Q: What does HSE06 hybrid DFT give for the point defect V$_{\mathrm{N}}$ in alpha-GaN (minimum-energy configuration at every charge state) (remark: not checked against measurements)?
A: The thermodynamic transition level ε(+3/+1) relative to the valence band maximum at a hydrostatic volumetric strain of -1.5% is 0.249 eV, the thermodynamic transition level ε(+3/+1) relative to the valence band maximum at a hydrostatic volumetric strain of +1.5% is 0.490 eV, the (+3/+1) charge transition level above the VBM at -2% biaxial strain in the (001) plane is 0.029 eV, the (+3/+1) charge transition level above the VBM at +2% biaxial strain in the (001) plane is 0.559 eV, the ε(+3/+1) − E$_{VBM}$ for the lowest-energy orientation under [100] uniaxial stress at -1% strain is 0.279 eV and the ε(+3/+1) − E$_{VBM}$ for the lowest-energy orientation under [100] uniaxial stress at +1% strain is 0.393 eV.

Q: What does HSE06 hybrid DFT give for a nearest-neighbor V$_{\mathrm{Mg}}$–H$_{\mathrm{i}}$ pair in MgO (Fm$\bar{3}$m) (minimum-energy configuration at every charge state) (remark: the supercell may bias an open shell's anisotropy; not checked against measurements)?
A: The thermodynamic transition level ε(0/-1) relative to the valence band maximum at a hydrostatic volumetric strain of -1.5% is 0.735 eV, the thermodynamic transition level ε(0/-1) relative to the valence band maximum at a hydrostatic volumetric strain of +1.5% is 0.717 eV, the ε(0/-1) − E$_{VBM}$ at -2% (001) biaxial strain, lowest-energy orientation is 0.703 eV, the ε(0/-1) − E$_{VBM}$ at +2% (001) biaxial strain, lowest-energy orientation is 0.700 eV, the ε(0/-1) − E$_{VBM}$ for the lowest-energy orientation under [110] uniaxial stress at -1% strain is 0.704 eV and the ε(0/-1) − E$_{VBM}$ for the lowest-energy orientation under [110] uniaxial stress at +1% strain is 0.683 eV.

Task: estimate the HSE06 hybrid DFT result for the point defect N$_{\mathrm{O}}$ in bixbyite In$_2$O$_3$ (Ia$\bar{3}$) (minimum-energy configuration at every charge state) (remark: the supercell may bias an open shell's anisotropy; not checked against measurements).
Answer: thermodynamic transition level ε(+2/0) relative to the valence band maximum at a hydrostatic volumetric strain of -1.5% 1.463 eV, thermodynamic transition level ε(+2/0) relative to the valence band maximum at a hydrostatic volumetric strain of +1.5% 1.534 eV, ε(+2/0) − E$_{VBM}$ at +2% (001) biaxial strain, lowest-energy orientation 1.544 eV, ε(+2/0) − E$_{VBM}$ for the lowest-energy orientation under [110] uniaxial stress at -1% strain 1.510 eV and ε(+2/0) − E$_{VBM}$ for the lowest-energy orientation under [110] uniaxial stress at +1% strain 1.505 eV

Q: What does HSE06 hybrid DFT give for the point defect Sn$_{\mathrm{Hf}}$ in monoclinic HfO$_2$ (P2$_1$/c) (minimum-energy configuration at every charge state) (remark: the supercell may bias an open shell's anisotropy; not checked against measurements)?
A: The thermodynamic transition level ε(+1/0) relative to the valence band maximum at a hydrostatic volumetric strain of -1.5% is 0.172 eV, the thermodynamic transition level ε(+1/0) relative to the valence band maximum at a hydrostatic volumetric strain of +1.5% is 0.206 eV, the (+1/0) charge transition level above the VBM at -2% biaxial strain in the (001) plane is 0.181 eV, the (+1/0) charge transition level above the VBM at +2% biaxial strain in the (001) plane is 0.242 eV, the (+1/0) charge transition level above the VBM at -1% strain under uniaxial stress along [100] is 0.188 eV and the (+1/0) charge transition level above the VBM at +1% strain under uniaxial stress along [100] is 0.184 eV.